Calculated properties

[rev-vdW-DF2] Al(CH3) adsorbed on the Rh (211) facet: closest Al(ads)–Rh(surf) contact = 2.55 Å, intramolecular Al–C bond length of the adsorbed species = 1.97 Å, intramolecular C–H bond length of the adsorbed species = 1.10 Å
[rev-vdW-DF2] AlH[MeC(NMe)2] on RhAl(110) with Al/Rh termination, Me-amd: N,N'-dimethylacetamidinate: closest Al(ads)–Rh(surf) contact = 2.44 Å, minimum Al(ads)-Al(surf) bond distance = 2.96 Å, closest H(ads)–Rh(surf) contact = 1.65 Å, intramolecular Al–N bond length of the adsorbed species = 1.93 Å, maximum C–N bond distance in the adsorbate = 1.45 Å, intramolecular Al–C bond length of the adsorbed species = 2.35 Å